First-principles data

With r2SCAN, we obtain for Ti$_4$Pd$_{20}$AgAu$_{11}$In$_4$ [P2/m] a density of 13.06 g/cm3, a decomposition energy (negative if stable) of 29 meV per atom, an energy of cohesion of 4.21 eV atom⁻¹ and a N(E$_F$) of 0.24 per eV per atom.
With r2SCAN, we obtain for Na$_3$CuAg$_2$As$_2$ [C2/m] a density of 4.76 g/cm3, a decomposition energy (negative if stable) of 11 meV per atom and an energy of cohesion of 2.69 eV atom⁻¹.